Compound & Space group & System & Method & Remark & Result \\
\hline
trigonal Hf$_{3}$TaSe$_{2}$Te$_{6}$ & P3m1, No. 156 & - & vdW-DF2 & - & D(E) averaged from about 0.4 eV below to about 0.4 eV above E$_{F}$ 0.455 states/eV per atom \\
Al3PN2 & Cmc21 & - & DFT-PBE & doubtful & hole effective mass m$_{h}$* harmonically averaged over directions 1.668 mₑ \\
trigonal TaSiGe$_{2}$ & P3m1, No. 156 & - & WC & doubtful: it includes the strain energy of another functional's geometry & E$_{form}$ 0.59 eV per atom \\
Cu2ZnSnS4 & I-42m & +2.4% biaxial strain in the (100) plane & DFT-PBE & - & total energy per atom referenced to zero strain 5.439 meV atom⁻¹ \\
rhombohedral ZnCdTe$_{2}$ & R3m, No. 160 & ε$_{biax}$ = +2% in the (0001) plane & DFT (LDA) & - & atomic volume 31.1 Å³/atom \\
tetragonal SnTi$_{2}$Pb$_{3}$O$_{9}$ & P4/mmm, No. 123 & - & revPBE & - & CBM effective mass 0.75 mₑ \\
InGaSb2 & P3m1 & +3% uniaxial strain along [1-100] & DFT-PBE & - & atomic volume 33.8 Å³/atom \\
Ga$_{2}$SeS & - & 2D sheet & DFT (r2SCAN) & doubtful & electron affinity 3.51 eV \\
Si6Ge5Sn & P3m1 & +2% uniaxial strain along [0001] & DFT-PBEsol & - & D(E) averaged from about 0.4 eV below to about 0.4 eV above E$_{F}$ 0.090 states/eV per atom; total energy per atom referenced to zero strain 3.959 meV atom⁻¹; uniaxial stress σ (positive in tension) 2.741 GPa \\
monoclinic NiPdCo$_{6}$ & Pm, No. 6 & biaxially strained by -4.5% in the (001) plane, cell otherwise fixed & PET-OMat-S (machine-learned potential) & - & total energy per atom referenced to zero strain 59.53 meV atom⁻¹; average in-plane normal stress (+ tensile, − compressive) -20.90 GPa \\
Fe4Co3Ni & Im-3m & - & DFT-PBEsol & - & unit cell dimension a 5.600 Å; mass density 8.678 g/cm3; nearest-neighbor distance averaged over all atoms 2.425 Å \\
orthorhombic HfAl$_{2}$SrO$_{6}$ & Imm2, No. 44 & - & DFT-PBE & - & E$_{form}$ -3.06 eV per atom \\